Compound	Space group	Case	Theory	Computed VBM–CBM gap [eV]	measured
Li3(CN2)(N3)	Cm	-	DFT-HSE06	4.89	-
NaSr2LaTe4	P4/nmm	-	DFT-r2SCAN	0.52	-
BaSbCl	P4/nmm	-	DFT-r2SCAN	0.00	-
Cs2HfTe2Se	C2221	-	DFT-HSE06	2.03	-
TaBe2	P6/mmm	-	DFT-r2SCAN	0.00	-
LuHfTaO6	Pc	start: r²SCAN	GW (G0W0 from r2SCAN)	6.04	-
RhSbSe2S	Pnma	-	DFT-HSE06	1.18	-
vacancy-ordered double perovskite rubidium hexabromopalladate(IV)	-	-	HSEsol	1.46	-
InAlP2	P-4m2	-	r2SCANh	2.37	Al0.5In0.5P (alloy, F-43m): smallest direct gap 2.61 eV (film, 6e+17 carriers per cm³, p-type cladding layer in laser structure, photoreflectance)
LaBiO2Te	Pnma	start: r²SCAN	GW (G0W0 from r2SCAN)	2.12	-
BaYb4O5	C2/m	-	DFT-r2SCAN	0.00	-
Cs2PdBr3Cl	Amm2	-	r2SCAN+rVV10	1.67	-
Cs2NaAgCl6	Fm-3m	-	DFT-HSE06	1.19	-
Na2La2(CN2)3(N3)2	C2/m	-	DFT-r2SCAN	2.93	-
BaY2MgO5	Immm	-	DFT-HSE06	4.48	-
PtI3Cl	P-1	-	r2SCAN+rVV10	0.49	-